Computed values

| formula | symmetry | method | remark | alloy formation enthalpy from the R32 parent compounds CdZrO3 and CdTiO3 [meV per atom] |
|---|---|---|---|---|
| cadmium zirconium titanium oxide (Cd2ZrTiO6) | R3, rhombohedral | GGA-PBE | doubtful: it includes the strain energy of another functional's geometry | -0.690 |